DFT results

[r²SCAN] monoclinic Cu2HgGeTeS3(010) [Cm, monoclinic]: surface formation energy = 0.40 J/m2
[r²SCAN+rVV10] hexagonal Pt2BiSb(11-20) [P-6m2, hexagonal]: surface formation energy = 0.89 J/m2